DFT results

Within RPBE, Ni diffusion along the (10-12)[1-210] symmetric tilt grain boundary in hcp Ru (remark: the same calculation in r2SCAN missed its lab check) is found to have a Ni_Ru–V_Ru pair migration barrier along [1-210] of 2.35 eV, a Ni_Ru–V_Ru pair migration barrier along [10-1-1] of 2.44 eV and an activation energy for migration of the Ni interstitial or interstitialcy along [1-210] of 0.70 eV.